First-principles data

| Compound | System | Method | Remark | Result |
|---|---|---|---|---|
| gas-phase reaction SiI4 + H2S → SiI3(SH) + HI | - | ωB97M-V//PBE0-D3(BJ) | not checked against measurements; the barrier from the reactants' complex may be much higher | Δ‡H (one step, 298 K, from separated reactants) 138.7 kJ mol⁻¹; single-step Gibbs energy of the transition state relative to separated reactants at 298 K and 1 bar 179 kJ mol⁻¹; single-step Gibbs energy of the transition state relative to separated reactants at 500 K and 1 bar 207 kJ mol⁻¹; single-step Gibbs energy of the transition state relative to separated reactants at 700 K and 1 bar 234 kJ mol⁻¹ |
| homogeneous gas reaction PtCl2(CO)2 + H → PtCl(CO)2 + HCl (abstraction by H) | - | r2SCAN-D4//ωB97X-D3(BJ) | the same calculation in ωB97M-V missed its lab check on activation energies; strong spin-orbit coupling is left out | activation enthalpy at 298 K relative to the separated reactants on the doublet surface -54.1 kJ mol⁻¹ |
| protonolysis reaction MoCl4 + HN(CH3)2 → Mo(N(CH3)2)Cl3 + HCl in the gas phase | - | PW6B95-D3(BJ)//ωB97X-D3(BJ) | the same calculation in ωB97M-V missed its lab check on activation energies | activation enthalpy at 298 K relative to the separated reactants on the triplet surface 32.6 kJ mol⁻¹ |
| gas-phase reaction AlH2(NMe2) → AlH3 + MeN=CH2 | - | r2SCAN-D4//PBE0-D3(BJ) | not checked against measurements; the saddle lies below the separated products | Δ‡H at 298 K (one step) 143.7 kJ mol⁻¹ |
| the gas-phase reaction NH3 + SiH(OSiH3)3 → H2 + Si(NH2)(OSiH3)3 | second reactant: a molecular model of a hydride; surface modeled: silica | CCSD(T)//ωB97X-D3(BJ) | not checked against measurements | activation enthalpy ΔH‡ at 298 K for the singlet pathway from isolated reactants 150.2 kJ mol⁻¹ |
| gas-phase reaction W(O)HF3 → WOF2 + HF | - | r2SCAN-D4//PBE0-D3(BJ) | not checked against measurements | Δ‡H at 298 K (one step) 229.1 kJ mol⁻¹ |
| the gas-phase oxidative addition RhCl(PF3) + N2H4 → Rh(NH2)2Cl(PF3) | - | ωB97M-V//ωB97X-D3(BJ) | this method missed its lab check on activation energies | activation enthalpy at 298 K relative to the separated reactants on the triplet surface 60.9 kJ mol⁻¹ |
| the gas-phase reaction HfCpCl3 + cyclo[OSiH2OSiH2] → Hf(OSiH2OSiH2Cl)CpCl2 | second reactant: a molecular model of a siloxane ring of two Si; surface modeled: silica | PW6B95-D3(BJ)//ωB97X-D3(BJ) | not checked against measurements | activation enthalpy ΔH‡ at 298 K for the singlet pathway from isolated reactants -43.2 kJ mol⁻¹ |
| gas-phase reaction Si(nBu)(NMe2)3 → SiH(NMe2)3 + C4H8 | C4H8: 1-butene | ωB97M(2)//PBE0-D3(BJ) | not checked against measurements | Δ‡H at 298 K (one step) 339.2 kJ mol⁻¹ |
| gas-phase reaction Mo(NtBu)2(NMe2)2 + SiH4 → Mo(NtBu)2H(NMe2) + SiH3(NMe2) | - | ωB97M(2)//ωB97M-V | not checked against measurements; a lower saddle may have been missed | Δ‡H (one step, 298 K, from separated reactants) 37.1 kJ mol⁻¹ |
| the gas-phase reaction BiH2Et → BiH + C2H6 | - | CCSD(T)//PBE0-D3(BJ) | not checked against measurements; a structure keeps a stray imaginary mode; the products need a change of spin | Δ‡H at 298 K (one step) 145.5 kJ mol⁻¹ |
| the gas-phase protolysis WF6 + CH3OH → W(CH3O)F5 + HF | - | PW6B95-D3(BJ)//ωB97X-D3(BJ) | the same calculation in ωB97M-V missed its lab check on activation energies | activation enthalpy ΔH‡ at 298 K for the singlet pathway from isolated reactants 52.5 kJ mol⁻¹ |